Simulation summary

the aqueous cleavage of the Si-O bond of Si(OH)F2-OH by HF with H3PO4, 3 further explicit waters, etchant at 1 mol/L, its parts already together, associative path by ωB97M-V/C-PCM//B3LYP-D4 (remark: this method missed its lab check) → Gibbs energy barrier at 25 °C (largest rise from the reactants or any minimum reached first) 43.5 kJ/mol, log10 of the Eyring rate per bond in s⁻¹ (25 °C, 1 mol/L of preassociated etchant) 5.2